Calculated properties

RbCuFe2O4 (P21)
functional: r²SCAN
net spin moment: 0.00 μ_B/atom

Au7 Na11 Pt2 (Cm)
functional: r²SCAN
net spin moment: 0.00 μ_B/atom

Br2 Ge2 H3 (R3)
functional: r²SCAN+D4
net spin moment: 0.00 μ_B/atom

B2 Bi1 Zr2 (P-6m2)
functional: r²SCAN
net spin moment: 0.00 μ_B/atom

Co6 Ga2 S2 Se7 (P31m)
functional: r²SCAN
net spin moment: 0.00 μ_B/atom

cubic Laves phase YCo2
functional: PBE
net spin moment: 0.62 μ_B/atom
expt.: YCo2 (amorphous): saturation moment per atom = 1.07 μB (approximate, moment per Co atom)

NaVO2 (R-3m)
functional: r²SCAN+U+rVV10
net spin moment: 0.00 μ_B/atom

ordered GeSe0.5S0.5 (P63mc)
functional: r²SCAN+rVV10
net spin moment: 0.00 μ_B/atom

ScPdZn (Cmcm)
functional: r²SCAN
net spin moment: 0.00 μ_B/atom

Cl2 Pd1 (C2/m)
functional: PBE
net spin moment: 0.00 μ_B/atom

As1 Cs2 F5 (I4mm)
functional: PBE0
net spin moment: 0.00 μ_B/atom

Co1 Mn2 Pd1 (Fm-3m)
functional: r²SCAN
net spin moment: 2.32 μ_B/atom